Computed values

| formula | symmetry | system | method | remark | result |
|---|---|---|---|---|---|
| H atom adsorbed on the Mo(111) surface | - | - | rev-vdW-DF2 | this method missed its lab check | formation energy (against H2(g)) -0.56 eV |
| amorphous Si3N4 with 4.3 NH2 and 4.3 NH per nm² | - | tricarbonyl(cycloheptatriene)molybdenum adsorbed on a full inhibitor layer of acetylacetone (enol) (bound by Hacac + NH2* → C5H7O2* + NH3; 3.4 per nm²), less one molecule per cell,, 1.16 nm² cell | transition-state theory on HSE06-D3(BJ)//r2SCAN+rVV10 | not checked against measurements; one patch of a glass that a learned potential made; the slab has a lower form; with estimated vibrations | Arrhenius activation energy of molecular desorption (250 °C) 0.59 eV; log10 of the rate constant of molecular desorption in s⁻¹ (150 °C) 10.8; log10 of the rate constant of molecular desorption in s⁻¹ (250 °C) 12.2; log10 of the rate constant of molecular desorption in s⁻¹ (350 °C) 13.1 |
| ZnO | P63mc | Mg on Zn's site at the I2 stacking fault on (0001), charge 0 | PBEsol on r2SCAN geometries | not checked against measurements | segregation energy (on the site nearest the fault plane, negative if bound) 0.022 eV; segregation energy (on the lowest site near the fault, negative if bound) 0.001 eV |
| gas-phase reaction Si(CF3)(OMe)3 → Si(CF3)(OMe)2 + OMe | - | - | CCSD(T)//PBE0-D3(BJ) | not checked against measurements | bond dissociation enthalpy at 298 K 523.0 kJ/mol |
| the gas-phase dissociative electron attachment e⁻ + Si(OH)2(OMe) → Si(OH)(OMe) + OH⁻ | - | - | PBE0-D3(BJ)//ωB97X-D3(BJ) | not checked against measurements | thermochemical threshold energy at 0 K 1.84 eV |
| pristine (-111) facet of m-HfO2 | - | O atom (in HO2; bonded to O, and to 2 Hf of the surface) of reacted H2O2 (split into HO2 (on Hf) and H (on O)), adsorbed at a surface density of 0.76 × 10¹⁴ per cm² | r2SCAN+rVV10 | other products may be lower | bond length O-O 1.48 Å; shortest bond length O-Hf (to the surface) 2.19 Å; longest bond length O-Hf (to the surface) 2.65 Å; height above the adsorbate-free surface's top heavy atom 0.3 Å |
| an isolated pair of neutral Kr and Tc atoms | - | lowest electronic state found, relative to the separate atoms | scalar-relativistic MP2 | not checked against measurements | interaction energy (0.45 Å apart) 3260.6 eV; interaction energy (0.5 Å apart) 2323.0 eV; interaction energy (0.6 Å apart) 1262.9 eV; interaction energy (0.7 Å apart) 751.5 eV; interaction energy (0.8 Å apart) 471.1 eV; interaction energy (0.9 Å apart) 300.7 eV |
| Ge-H scission by HF2⁻ (aq., GeH(SiH3)F-H cluster for SiGe) | - | explicit solvation by 3 further H2O, 1 mol dm⁻³ etchant, by an associative mechanism | PBE0-D3(BJ)/SMD//B3LYP-D4 | this method missed its lab check; ωB97M-V's barriers for Ge and SiGe are far above those from measured etch rates | Gibbs energy barrier at 25 °C (largest rise from the reactants or any minimum reached first) 115.4 kJ/mol; log10 of the Eyring rate per bond in s⁻¹ (25 °C, 1 mol/L of etchant) -7.4 |
| α-Al2O3 | R-3c | interstitial Au, net spin 0 μB at charge +1 and 1 μB at charge 0, in a metastable form at charge +1 | HISS | one charge is never the lowest (negative U); such values missed their lab check | relaxation energy (charge +1, from the geometry of charge 0) 1.48 eV; Huang Rhys factor (charge +1, from the geometry of charge 0) 47; effective phonon energy (charge +1, along the +1/0 configuration coordinate) 25 meV; relaxation energy (charge 0, from the geometry of charge +1) 1.60 eV; Huang Rhys factor (charge 0, from the geometry of charge +1) 46; effective phonon energy (charge 0, along the +1/0 configuration coordinate) 29 meV |
| non-crystalline SiO2 with 4.1 surface OH groups per square nanometer | - | reaction [C5H13O2Si]* + Ru(dmbd)(CO)3 → [C5H13O2Si]Ru(dmbd)(CO)2* + CO (Ru(dmbd)(CO)3 = tricarbonyl(2,3-dimethylbutadiene)ruthenium) at a full inhibitor layer of trimethoxy(propyl)silane (bound by Si(nPr)(OMe)3 + H* → SiC5H13O2* + CH4O; 2.8 per nm²), 1.45 nm² supercell | r2SCAN+rVV10 | one patch of a glass that a learned potential made; the slab has a lower form | Bader charge of the reacting O atom at the transition state -1.41 e; Bader charge of the reacting Ru atom at the transition state 0.85 e; Bader charge of the reacting C atom at the transition state 1.14 e |
| gas-phase reaction ReO3Et → ReO3H + C2H4 | - | - | ωB97M-V//PBE0-D3(BJ) | not checked against measurements | reaction enthalpy at 298 K 136.6 kJ/mol; Gibbs energy of reaction at 298 K and 1 bar 93 kJ/mol; Gibbs energy of reaction at 500 K and 1 bar 63 kJ/mol; Gibbs energy of reaction at 700 K and 1 bar 33 kJ/mol |
| clean W(110) surface | - | reaction thiophene → C4H3S* + H* (by C-H scission), 1.13 nm² periodic slab, gas held at 10 Pa | transition-state theory on rev-vdW-DF2//r2SCAN+rVV10 | this method missed its lab check on sticking probabilities; assumes that the H is carried off; with estimated vibrations | log10 of the net rate per site in s⁻¹, ignoring competing reactions (150 °C) 3.8; log10 of the net rate per site in s⁻¹, ignoring competing reactions (250 °C) 4.4; log10 of the net rate per site in s⁻¹, ignoring competing reactions (350 °C) 4.4; log10 of the net rate per site in s⁻¹, ignoring competing reactions (450 °C) 4.3 |
| substitutional N on the O site in amorphous In-Ga-O (In:Ga = 1:5) | - | 3-fold O site, pre-defect bonds to Ga of 1.80/1.85/1.95 Å | DD-PBE0 | a learned potential made the glass; not checked against measurements, and a related check on crystals missed; one site in one model | reaction energy of filling the O vacancy (negative if favourable) (from ½N2, charge 0 when empty and -1 when filled, Fermi level at the conduction band minimum) -0.25 eV; reaction energy of filling the O vacancy (negative if favourable) (from ½N2, charge +2 when empty and -1 when filled, Fermi level at the conduction band minimum) -3.20 eV |
| amorphous In-Ga-Zn oxide (In:Ga:Zn = 2:1:1) | - | O atom (bonded to 2 In and 1 Ga; 2.52 Å from the defect) at an O vacancy holding one H (charge +1; as H on metal; the missing O was bonded to 1 In, 1 Ga and 2 Zn; nearest metals In at 1.9 Å, Zn at 2.0 Å, Zn at 2.1 Å, Ga at 2.2 Å and Ga at 3.6 Å) | LAK on r2SCAN geometries | such values missed their lab check; a learned potential made the glass | quadrupole coupling C_Q of ¹⁷O -3.83 MHz |
| extra lithium atom in a low-density model of amorphous SiO2 | - | charge q = +1, EF − E_VBM = Eg/2, mean of the per-cell minimum-energy sites | PBEsol on r2SCAN geometries | not checked against measurements; the glass is a bond-switching model | solution energy (against bulk Li) -1.61 eV; solution energy (against a free Li atom) -3.29 eV |
| a-InGaZnO4 at a low density of 4.75 g/cm³ | - | In atom (neighbours O at 2.09, 2.17, 2.19, 2.32, 2.34 and 2.38 Å; nearest metal Ga at 2.99 Å; 5.09 Å from the defect) at an O vacancy holding one H (charge 0; as H on metal; the missing O was bonded to 2 In and 1 Zn; nearest metals Zn at 1.7 Å, In at 2.3 Å, In at 2.4 Å, Ga at 3.2 Å and Ga at 3.7 Å) | r2SCAN | not checked against measurements; a learned potential made the glass; this method's Ga and In couplings were 30 to 70% too small in two measured radicals; the isotropic part lacks core polarization; this form is never the stable one in HSE06 | isotropic ¹¹⁵In hyperfine coupling 150 MHz; principal ¹¹⁵In hyperfine value (smallest in size) 145 MHz; principal ¹¹⁵In hyperfine value (middle in size) 146 MHz; principal ¹¹⁵In hyperfine value (largest in size) 159 MHz |
| a 2-atom Rh cluster on Rh(111) | - | lowest flat-lying form | PBEsol | - | shortest Rh-Rh distance within the cluster 2.46 Å; shortest distance to a surface Rh atom 2.44 Å; net Bader charge on the cluster 0.01 e; net Hirshfeld spin moment on the cluster 0.0 μB; adhesion energy against the free cluster frozen in this shape (positive if bound) 7.28 eV |
| Si(100)-2×1 fully terminated by H–Si–Si–H dimers | - | reaction Si-H* + AlMe2Cl → Si-AlMeCl* + CH4 (ligand exchange on a hydrogen-ended surface), 1.18 nm² supercell | r2SCAN+rVV10 | - | H-C distance at the transition state (a bond that the reaction forms) 1.54 Å; Al-Si distance at the transition state (a bond that the reaction forms) 2.62 Å; Si-H distance at the transition state (a bond that the reaction breaks) 1.88 Å; Al-C distance at the transition state (a bond that the reaction breaks) 2.09 Å; lower bound on the transition state's imaginary frequency 1149 cm-1 |
| O-terminated TiN(111) with 1 ML O on the sites of the next N layer and H on 1/3 of the O atoms | - | tricarbonyl(cycloheptatriene)molybdenum adsorbed, 0.93 nm² supercell | transition-state theory on optB88-vdW//r2SCAN+rVV10 | not checked against measurements | Arrhenius activation energy of molecular desorption (250 °C) 0.95 eV; log10 of the rate constant of molecular desorption in s⁻¹ (150 °C) 7.0; log10 of the rate constant of molecular desorption in s⁻¹ (250 °C) 9.1; log10 of the rate constant of molecular desorption in s⁻¹ (350 °C) 10.6; log10 of the rate constant of molecular desorption in s⁻¹ (450 °C) 11.6 |
| Cu | Fm-3m | O-S pair (interstitial O and S on Cu's site), 108-site supercell, 3.19 Å apart, sharing no host neighbours, O beside 6 Cu | r2SCAN | - | change in the relaxation volume on pairing 0.4 Å³; largest displacement of a host atom 0.26 Å; Bader charge of O -1.15 e; shortest O-Cu distance 1.93 Å; Bader charge of S -0.74 e; shortest S-Cu distance 2.37 Å |
| CH2NH/IrSi(011), Si-terminated, axes b < a < c | - | - | detailed balance with unit sticking on RPBE//rev-vdW-DF2 | the same calculation in rev-vdW-DF2 missed its lab check on binding energies | log10 of the desorption rate constant in s⁻¹ (200 °C) 8.7; log10 of the desorption rate constant in s⁻¹ (300 °C) 10.3; log10 of the desorption rate constant in s⁻¹ (400 °C) 11.4 |
| tin at the coincidence-lattice interface between Cu(111) and the N-terminated (000-1) face of wurtzite-structure AlN | - | solute coverage 1 atom per 0.72 nm², 13:9 coincidence cell, 13.9° rotation, AlN strained -2.2% and -2.2% | RPBE | the same calculation in r2SCAN missed its lab check; an idealized interface, with no sites tried inside the AlN; the fracture surfaces are metastable; the conductor would break within itself first; includes a transfer of charge that parted faces wouldn't have | Rice-Wang change in the work of separation per solute atom (negative if embrittling) (solute on the AlN fracture surface) -2.77 eV |
| 4H-SiC | - | defect pair of an arsenic atom occupying a silicon lattice site and hydrogen at an interstitial site, most stable configuration of each charge state | r2SCAN | the pair may not be bound; not checked against measurements | lowest principal value of the elastic dipole (positive if it expands the crystal) (charge +2, Fermi level at the valence band top) 1.2 eV; middle principal value of the elastic dipole (positive if it expands the crystal) (charge +2, Fermi level at the valence band top) 6.3 eV; highest principal value of the elastic dipole (positive if it expands the crystal) (charge +2, Fermi level at the valence band top) 12.1 eV |
| amorphous Ta2O5 with 4.7 OH per nm² | - | reaction O-[C5H13O2Si]* + HfCl4 → O-HfCl3* + [C5H13O2Si]Cl at a full inhibitor layer of trimethoxy(propyl)silane (bound by Si(nPr)(OMe)3 + H* → SiC5H13O2* + CH4O; 1.6 per nm²), 1.27 nm² cell, gas at 10 Pa | transition-state theory on rev-vdW-DF2//r2SCAN+rVV10 | not checked against measurements; one patch of a glass that a learned potential made; the slab has a lower form; with estimated vibrations | log10 of the net rate per site in s⁻¹, ignoring competing reactions (150 °C) -10.4; log10 of the net rate per site in s⁻¹, ignoring competing reactions (250 °C) -6.8; log10 of the net rate per site in s⁻¹, ignoring competing reactions (350 °C) -5.6 |
| S vacancy with added 2 F near the interface of amorphous SiO2 on monolayer MoS2 | - | 1.5 Å from interface 1 in monolayer MoS2 | r2SCAN+rVV10 | one site in one model; one charge is only metastable; a nearby site is lower; a lower state of another sort isn't counted; the same calculation in HSE06 missed its lab check | transition level above valence band of monolayer MoS2 (+2/0) -0.21 eV; transition level above valence band of monolayer MoS2 (+1/0) -0.27 eV |
| amorphous indium gallium zinc oxide with an atomic ratio of In:Ga:Zn = 1:1:2 | - | Zn atom (neighbours O at 1.86, 1.94 and 2.24 Å; H at 1.69 Å; nearest metal Ga at 2.77 Å; 1.69 Å from the defect) at an O vacancy holding one H (charge 0; as H on metal; the missing O was bonded to 1 In and 3 Zn; nearest metals Zn at 1.7 Å, In at 1.9 Å, Zn at 2.1 Å, Zn at 2.6 Å and Zn at 3.5 Å) | HSE06 on r2SCAN geometries | not checked against measurements; a learned potential made the glass; it may ionize in a larger cell; the isotropic part lacks core polarization; this form is never the stable one in HSE06 | isotropic ⁶⁷Zn hyperfine coupling -16.8 MHz; principal ⁶⁷Zn hyperfine value (smallest in size) -11.1 MHz; principal ⁶⁷Zn hyperfine value (middle in size) -17.4 MHz; principal ⁶⁷Zn hyperfine value (largest in size) -21.9 MHz |
| amorphous indium gallium zinc oxide with an atomic ratio of In:Ga:Zn = 2:3:1 | - | O atom (bonded to 1 In, 1 Ga and 2 Zn; 3.56 Å from the defect) at interstitial H (charge +1; as a hydroxyl; nearest metals Ga at 2.4 Å, Zn at 2.8 Å, In at 2.8 Å, In at 3.4 Å and In at 3.5 Å) | r2SCAN | such values missed their lab check; a learned potential made the glass | quadrupole coupling C_Q of ¹⁷O -4.23 MHz; field-gradient asymmetry η 0.22 |
| Be–Te pair (neutral atoms, isolated) | - | lowest electronic state found, classical scattering, repulsive part of the potential, vs. center-of-mass energy | scalar-relativistic CCSD(T) | not checked against measurements | momentum-transfer cross section (at 100 eV) 2.56 Å²; momentum-transfer cross section (at 300 eV) 1.38 Å²; momentum-transfer cross section (at 1000 eV) 0.614 Å²; momentum-transfer cross section (at 3000 eV) 0.252 Å² |
| Pca2₁ ZrO2 with 6.25% Al on cation sites, compensated by vacancies on 1.56% of O sites | - | (001) epitaxial film, biaxial strain of +2%, alloy modelled by one Zr30Al2O63 SQS, spatially uniform switching by oxygen transit through the metal planes, via Pbcm | HSE06 on r2SCAN+rVV10 geometries | not checked against measurements; the polar phase is strongly distorted | switching barrier 192.5 meV per formula unit |
| (10-14) CoCl2 | - | reaction Co* + 2 Cl* + HCOOH(g) → Co vacancy + CoCl(HCOO)(g) + HCl(g) at a top Co atom (originally bonded to 5 Cl), 1.49 nm² surface cell | HSE06-D3(BJ)//r2SCAN+rVV10 | r2SCAN+rVV10 missed its lab check on which materials etch | overall reaction energy per atom removed 3.27 eV |
| gas-phase ion-pair formation e⁻ + SiMe2Ph → SiMe2⁺ + Ph⁻ + e⁻ | - | - | r2SCAN-D4//ωB97X-D3(BJ) | not checked against measurements | thermochemical threshold energy at 0 K 9.92 eV |
| Hf0.5Zr0.5O2:Ti (18.8 cat%) in the monoclinic P21/c phase | - | zero stress, one Hf13Zr13Ti6O64 special quasirandom structure (SQS) | HSE06 on r2SCAN+rVV10 geometries | not checked against measurements | calculated band gap (counting any defect levels) 4.54 eV |